First-principles data

crystal; case; method; remark; result
a-Al₂O₃ with 7.2 OH/nm²; etch step *Al + *OH + HF(g) + H2O(g) → *Al-F + H2O(g) + H2O(g) (HF turning OH into H2O, with H2O as the proton's relay), 1.11 nm² supercell; rev-vdW-DF2//r²SCAN+rVV10; "not checked against measurements; one patch of a glass that a learned potential made; the surface is metastable, as it has a lower form"; "co-adsorption energy of both molecules before reaction (negative if bound) -1.51 eV; reaction energy from the separated reactants to the separated products -0.49 eV; energy of reaction at the most favorable site found, from isolated reactants to desorbed products -0.68 eV; E(adsorbed products) − E(separated reactants) -1.42 eV"
Si0.5Ge0.5(100)-(2×1), with one H on each dimer atom; "etch step (*Ge)2Si(OH)2 + H2O(g) + H2O(g) → (*Ge)Si(OH)3 + *GeH + H2O(g) (H2O breaking the Si-Ge back bond, with a second H2O as the proton's relay; once the site has reacted with 1 H2O), at the Si that starts bonded to O at 1.64, O at 1.65, Ge at 2.38 and Ge at 2.39 Å, whose 2.38 Å bond breaks, 1.22 nm² cell"; r²SCAN+rVV10; "not checked against measurements; one random arrangement of the alloy"; "co-adsorption energy of the two reactant molecules (negative if bound) -1.10 eV; reaction energy from separated reactants to separated products -0.77 eV; final-state energy relative to the separated reactants (products still adsorbed) -1.07 eV; desorption energy E_des of the volatile product 0.30 eV"
CH₃-Si(111) (every atop Si site bearing one CH₃); etch step (*Si)3Si(CH3) + H2O(g) + H2O(g) → (*Si)2Si(CH3)(OH) + *SiH + H2O(g) (H2O breaking the Si-Si back bond, with a second H2O as the proton's relay), cell area 1.15 nm²; HSE06-D3(BJ)//r²SCAN+rVV10; not checked against measurements; "co-adsorption energy of the two reactant molecules (negative if bound) -0.46 eV; reaction energy from separated reactants to separated products 0.94 eV; final-state energy relative to the separated reactants (products still adsorbed) 0.64 eV; desorption energy E_des of the volatile product 0.30 eV"
OH-covered SiO₂ (101) surface (α-cristobalite model) with 4.9 (Si-O)3Si-OH groups per nm²; "etch step (*NH)(*O)2SiF + HF(g) + HF(g) → (*O)2SiF2···*NH2 + HF(g) (HF adding across the Si-N back bond, with a second HF as the proton's relay; NH in place of one of the site's O neighbours), 1.63 nm² supercell"; ωB97M-V//r²SCAN+rVV10 with a CCSD(T) cluster correction; not checked against measurements; "co-adsorption energy of both molecules before reaction (negative if bound) -0.85 eV; reaction energy from the separated reactants to the separated products -0.21 eV; E(adsorbed products) − E(separated reactants) -0.65 eV"
β-Si₃N₄(0001) (NH₂: 6.0 nm⁻², NH: 6.0 nm⁻²); etch step (*N)2(*NH)Si(OCH3) + HF(g) + H2O(g) → (*N)2(*NH)SiF + CH3OH(g) + H2O(g) (HF replacing OCH3, with H2O as the proton's relay), cell area 1.50 nm²; RPBE//r²SCAN+rVV10; not checked against measurements; "co-adsorption energy of the two reactant molecules (negative if bound) -0.69 eV; reaction energy from separated reactants to separated products -0.88 eV; final-state energy relative to the separated reactants (products still adsorbed) -1.03 eV; total desorption energy of the two gaseous products 0.15 eV"
H-Ge(111) surface with each top Ge atom singly terminated; etch step (*Ge)SiI3 + HF(g) + H2O(g) → *GeH + H2O(g) + SiI3F(g) (HF breaking the last Si-Ge back bond, with H2O as the proton's relay), cell area 1.25 nm²; RPBE//r²SCAN+rVV10; not checked against measurements; "co-adsorption energy of the two reactant molecules (negative if bound) -0.27 eV; reaction energy from separated reactants to separated products -1.33 eV; final-state energy relative to the separated reactants (products still adsorbed) -0.98 eV; total desorption energy of the two gaseous products -0.34 eV"
GaN(0001), with three Cl for every four top Ga atoms; etch step *GaCl + *N + HF(g) + H2O(g) → *GaCl-F + *N-H + H2O(g) (HF splitting its H-F bond over GaCl and N, with H2O as the proton's relay), at a site where one N atom starts bonded to Ga at 1.93, Ga at 1.94, Ga at 1.95, Ga at 1.98 Å, 1.05 nm² cell; ωB97M-V//r²SCAN+rVV10; "not checked against measurements; other bonds change too; the polar slab has an unscreened field"; co-adsorption energy of both molecules before reaction (negative if bound) -1.28 eV
4H-SiC(0001), with one H on each top Si atom; etch step (*C)3SiH + HF(g) + H2O(g) → (*C)3SiF + H2(g) + H2O(g) (HF replacing H, with H2O as the proton's relay), 0.98 nm² cell; RPBE//r²SCAN+rVV10; "not checked against measurements; on the hexagonally stacked one of this polytype's two terraces"; "co-adsorption energy of the two reactant molecules (negative if bound) -0.28 eV; reaction energy from separated reactants to separated products -1.12 eV; final-state energy relative to the separated reactants (products still adsorbed) -1.14 eV; total desorption energy of the two gaseous products 0.02 eV"
AlN(10-10) with each surface Al terminated by one F and each surface N by one H; etch step *AlF + *N + HF(g) + H2O(g) → *AlF-F + *N-H + H2O(g) (HF splitting its H-F bond over AlF and N, with H2O as the proton's relay), cell area 0.93 nm²; RPBE//r²SCAN+rVV10; not checked against measurements; "co-adsorption energy of the two reactant molecules (negative if bound) -0.52 eV; reaction energy from separated reactants to separated products 2.15 eV; energy of reaction for the most favourable site examined, with reactants and products at infinite separation 0.70 eV; final-state energy relative to the separated reactants (products still adsorbed) 2.02 eV"
fluorinated bixbyite Y2O3(111), with 3.1 bridging F per nm²; etch step *YF2 + *O + HF(g) + H2O(g) → *YF2-F + *O-H + H2O(g) (HF splitting its H-F bond over YF2 and O, with H2O as the proton's relay), 1.94 nm² supercell; HSE06-D3(BJ)//r²SCAN+rVV10; not checked against measurements; "co-adsorption energy of both molecules before reaction (negative if bound) -2.01 eV; reaction energy from the separated reactants to the separated products -1.59 eV; energy of reaction at the most favorable site found, from isolated reactants to desorbed products -1.60 eV; E(adsorbed products) − E(separated reactants) -2.64 eV; desorption energy of the volatile product 1.05 eV"
fluorinated monoclinic HfO2(001), with 7.6 bridging F per nm²; etch step *HfF2 + *O + HF(g) + HF(g) → *HfF2-F + *O-H + HF(g) (HF splitting its H-F bond over HfF2 and O, with a second HF as the proton's relay), 1.06 nm² supercell; RPBE//r²SCAN+rVV10; "not checked against measurements; the surface is metastable, as it has a lower form"; "co-adsorption energy of both molecules before reaction (negative if bound) -0.69 eV; reaction energy from the separated reactants to the separated products -0.98 eV; E(adsorbed products) − E(separated reactants) -1.31 eV; desorption energy of the volatile product 0.33 eV"
amorphous InGaZnO4 with 6.9 OH per nm²; etch step *Ga + *OH + HF(g) + H2O(g) → *Ga-F + H2O(g) + H2O(g) (HF turning OH into H2O, with H2O as the proton's relay, with its F going to Ga), 1.16 nm² cell; rev-vdW-DF2//r²SCAN+rVV10; "not checked against measurements; one patch of a glass that a learned potential made; the surface is metastable, as it has a lower form"; "co-adsorption energy of both molecules before reaction (negative if bound) -1.65 eV; reaction energy from the separated reactants to the separated products -0.36 eV; energy of reaction at the most favorable site found, from isolated reactants to desorbed products -0.35 eV; E(adsorbed products) − E(separated reactants) -1.59 eV; total desorption energy of both gaseous products 1.23 eV"